First-principles data

[LDA+U] SrCaPbTiO6 [I-4] (remark: doubtful: the cell and its end members may not have kept one structure): mixing energy relative to Sr2PbTiO6 and Ca2PbTiO6 in the I4/m structure = -1.864 meV/atom